Calculated properties

Compound; Space group; Functional; Result
YFe2I8; C2/m; r²SCAN+U+rVV10; sizes of spin moments (with spin-orbit coupling, Fe) 3.68 μB
Pt6Ti5Hf; Cmmm; DFT-r2SCAN; "sizes of spin moments (with spin-orbit coupling, Hf) 0.15 μB; net spin moment (with spin-orbit coupling) 0.10 μB per formula unit"
Ba4NiOs2O12; R-3m; r²SCAN+U; "sizes of spin moments (with spin-orbit coupling, Ni) 1.74 μB; sizes of spin moments (with spin-orbit coupling, Os) 0.40 μB; net spin moment (with spin-orbit coupling) 3.87 μB per formula unit"
Pb2EuP2; R-3m; r²SCAN+rVV10; "sizes of spin moments (with spin-orbit coupling, Eu) 6.72 μB; net spin moment (with spin-orbit coupling) 6.95 μB per formula unit"